r²SCAN+rVV10 predicts that PdTeO3 [P21/m] (-0.5% biaxial strain in the (001) plane) has an energy relative to the unstrained structure of 0.126 meV/atom and a mean in-plane stress σ∥ (positive = tensile) of -0.257 GPa.
PBEsol gives CdZn4SeTe4 [R3m] (+2.4% biaxial strain in the (10-10) plane, other dimensions held) an energy relative to the unstrained structure of 11.17 meV/atom and a mean in-plane stress σ∥ (positive = tensile) of 2.526 GPa.